r2SCAN+rVV10 gives Na3Bi2CrSe6 (C2/m) a nearest-neighbour Cr–Se distance of 2.61 Å, a nearest-neighbour Bi–Se distance of 2.91 Å and a nearest-neighbour Na–Se distance of 2.91 Å.
r2SCAN+U+rVV10 predicts that Ta2VF12 (No. 2) has an average Bader volume per Ta atom of 8.7 Å³, an average Bader volume per V atom of 10.2 Å³ and an average Bader volume per F atom of 14.4 Å³.
r²SCAN predicts that Ho2NiSn6 (Cmmm) has a number of electrons in occupied 5d states per Ho atom of 2.3, a barycentre of the filled part of the Ho 5d band referenced to the Fermi energy of -2.31 eV, a number of electrons in occupied 3d states per Ni atom of 8.9, a barycentre of the filled part of the Ni 3d band referenced to the Fermi energy of -2.11 eV, a number of electrons in occupied 5s states per Sn atom of 1.4 and a barycentre of the filled part of the Sn 5s band referenced to the Fermi energy of -7.43 eV.
r²SCAN predicts that BaGaAl (No. 8) has an imaginary part of the interband dielectric function at 3 eV of 16 and an imaginary part of the interband dielectric function at 5 eV of 5.0.
r2SCAN+rVV10 predicts that C6H8Cl2N4O8 (P21/c) has an enthalpy of formation of -0.1 eV/atom.
r²SCAN predicts that Sc3Ni3Al (No. 63) has a hyperbolic bandwidth of 0.00 eV and an average interband ε₂ between 800 and 2500 nm of 44.
r²SCAN predicts that Na3AgIn2 (Fd-3m) has a g(E_F) of 0.36 per eV per atom.
r²SCAN gives Ti8Pd3Ag (No. 123) an elastic tensor component C11 of 226 GPa, an elastic tensor component C12 of 86.7 GPa, an elastic tensor component C13 of 126 GPa, an elastic tensor component C33 of 157 GPa, an elastic tensor component C44 of 86.6 GPa and an elastic tensor component C66 of 61.3 GPa.
r²SCAN predicts that YMg5Ni (No. 63) has a 400–700 nm absorption cross section per volume of a sphere in water in the small-particle limit of 15 μm²/μm³ and a 700–1350 nm absorption cross section per volume of a sphere in water in the small-particle limit of 3.5 μm²/μm³.
r²SCAN predicts that V2MnCo3Ga2 (No. 224) has a highest nuclear quadrupole resonance frequency of gallium of 3.94 MHz.
r²SCAN gives ZrVSb (No. 139) a mean atomic volume of 20 Å³ per atom.
HSE06 predicts that Pb2SnF8 (No. 12) has a calculated minimum direct band gap of 5.69 eV, a calculated E_g^SOC of 5.28 eV and a calculated smallest same-k valence-to-conduction gap with SOC of 5.53 eV.
r2SCAN+rVV10 predicts that K3Ag2Cl6 (No. 139) has an imaginary part of the interband dielectric function at 0.5 eV of 0.29, an imaginary part of the interband dielectric function at 0.75 eV of 1.5, an imaginary part of the interband dielectric function at 1 eV of 0.51, an imaginary part of the interband dielectric function at 1.25 eV of 0.40, an imaginary part of the interband dielectric function at 1.5 eV of 0.24 and an imaginary part of the interband dielectric function at 2 eV of 0.56.
r²SCAN gives Ta3MoMn8 (No. 156) an orbital-resolved DOS at E_F for Ta 5d (eV⁻¹ per Ta atom) of 0.81, an orbital-resolved DOS at E_F for Mo 4d (eV⁻¹ per Mo atom) of 0.76 and an orbital-resolved DOS at E_F for Mn 3d (eV⁻¹ per Mn atom) of 0.49.
r²SCAN gives CaLaSi4 (No. 119) a wavelength of the dip in reflectivity of 440 nm and a reflectance R(λ_dip) of 46 %.
r²SCAN gives CeCuSb2 (No. 129) a plasma energy of 2.66 eV, a root-mean-square Fermi velocity of 3.52 ×10⁵ m/s, a ρλ of 32.2 ×10⁻¹⁶ Ω m², a minimum plasma frequency of 1.16 eV, a largest principal value of ω_p of 3.15 eV and an electrical resistivity times electron mean free path (ρ·λ) for transport along the best axis of 24.9 ×10⁻¹⁶ Ω m².
r2SCAN+rVV10 gives Pb2CdO2F2 (No. 12) a nearest-neighbour Cd–O distance of 2.15 Å, a nearest-neighbour Pb–O distance of 2.29 Å and a nearest-neighbour Cd–F distance of 2.36 Å.
r²SCAN gives BiPdO3 (No. 11) a compression modulus of 137 GPa.
r2SCAN+U gives Cs4PuF10 (C2/m) a ΔE_hull of 22 meV per atom and a volumetric mass density of 4.71 g/cm3.
r²SCAN gives Hf3CuO (No. 63) an enthalpy of formation of -1.2 eV/atom.
r2SCAN+rVV10 predicts that CaLa2Te3 (No. 71) has a nearest-neighbour Ca–Te distance of 3.14 Å and a nearest-neighbour La–Te distance of 3.22 Å.
r2SCAN+rVV10 gives SrAgScTe2Se (No. 63) an average QTAIM charge of Ag of 0.08 e, an average QTAIM charge of Sr of 1.50 e, an average QTAIM charge of Sc of 1.74 e, an average QTAIM charge of Te of -1.09 e and an average QTAIM charge of Se of -1.13 e.
r²SCAN predicts that RbCoNp2S4 (No. 63) has a V_zz(Rb) of -2.02 ×10²¹ V/m², a (V_xx − V_yy)/V_zz at the Rb site of 0.38, a modulus of the rubidium nuclear quadrupole coupling e²Qq/h of 6.52 MHz, a highest nuclear quadrupole resonance frequency of rubidium of 3.34 MHz, a V_zz(Co) of 1.49 ×10²¹ V/m² and a (V_xx − V_yy)/V_zz at the Co site of 0.78.
r²SCAN gives PdAgAu2 (No. 225) a reflectivity (450 nm) of 53 %, a reflectivity (550 nm) of 55 %, a reflectivity (633 nm) of 60 % and a reflectivity (650 nm) of 61 %.